{"compound": "cristobalite-like boron phosphate", "system": "neutral B vacancy, periodic cell with 30 atoms", "method": "SCAN", "net magnetic moment of the simulation cell (spin only) [μ_B]": 3, "maximum spin magnetic moment on a single atom [μ_B]": 0.539}
{"compound": "InAl2N3", "space_group": "Cmc21", "system": "neutral In vacancy, periodic cell with 48 atoms", "method": "r2SCAN+D3(BJ)", "net magnetic moment of the simulation cell (spin only) [μ_B]": 3, "maximum spin magnetic moment on a single atom [μ_B]": 0.508}
{"compound": "beryllium bromide", "space_group": "P3121", "system": "neutral native Br interstitial, periodic cell with 27 atoms", "method": "DFT (LDA)", "net magnetic moment of the simulation cell (spin only) [μ_B]": 1, "maximum spin magnetic moment on a single atom [μ_B]": 0.301}
{"compound": "orthorhombic strontium zirconate", "space_group": "Pnma", "system": "Na on the Sr site, 25% Na-doped", "method": "r2SCAN+rVV10", "net magnetic moment of the simulation cell (spin only) [μ_B]": 1, "maximum spin magnetic moment on a single atom [μ_B]": 0.133}